Calculations on the reaction Na-O + HF → Na-F + H-O of one molecule with one Na-O bond in amorphous Na2Si2O5 (at one 2.55 Å bond picked for a low transition state, with the attacked Na bonded to 5 O, and the leaving O to 1 Si and 3 Na at angles of 84°, 89° and 161° to the bond, in the product) with r2SCAN+rVV10 (remark: a learned potential made the glass; other bonds change too; the molecule falls apart with no barrier; the attacked bond doesn't fully break) yield a Na–O distance for the scissile bond (attacked to departing atom) of 3.01 Å, a distance between the attacked Na and the F of the molecule of 2.32 Å, a distance between the F of the molecule and the transferred H of 1.40 Å and a distance between the leaving O and the transferred H of 1.04 Å.